{"compound": "Hf₂CSn(112̄0) slab", "space_group": "R3m", "system": "8.2 Å thick film", "method": "r²SCAN", "surface energy per unit area [J/m²]": 2.1}
{"compound": "CrAs₂(010) slab", "space_group": "Cmc2₁", "system": "11.3 Å thick film", "method": "r²SCAN", "mean nearest-neighbour (NN) spacing [angstrom]": 2.440, "film thickness measured between the outermost atomic centers [angstrom]": 10.47, "shortest interatomic distance d_min [angstrom]": 2.402}
{"compound": "Ti₄MnRh₃(110) slab", "space_group": "P4/mmm", "system": "10.5 Å thick film", "method": "mBEEF", "vacuum work function [eV]": 4.4}
{"compound": "Y₂Cu₂Te", "space_group": "P6̄m2", "system": "Ni_Cu center (site 2 of 2), site fraction 1/12", "method": "rVV10", "N(E) within ~0.4 eV of EF [states/eV per atom]": 0.634}
{"compound": "Zr5CuSb3", "space_group": "P63/mcm", "system": "Li substituting for Cu, 1 in 4", "method": "HSE06", "N(E) within ~0.4 eV of EF [states/eV per atom]": 0.468}
{"compound": "cotunnite-type MnF2", "space_group": "Pnma", "system": "(001) surface, 3.4 Å film", "method": "MACE-MPA-0 (machine-learned potential)", "remark": "not the ground state", "surface energy per unit area [J/m²]": -0.1}
{"compound": "cubic LiI(110) slab", "system": "6.3 Å thick film", "method": "sX-LDA", "electron affinity (EA) [eV]": 2.5, "measured": "LiI (Fm-3m): electron affinity 1.4 eV"}
{"compound": "orthorhombic YInO₃", "system": "Sb_In center, site fraction 1/8", "method": "HSE06", "unit-cell parameter a [angstrom]": 5.796, "lattice parameter b [angstrom]": 8.233, "c lattice constant [angstrom]": 5.487, "mean dopant–neighbour distance over the 6 closest atoms [angstrom]": 2.251, "relative change in mean atomic volume [%]": 1.647}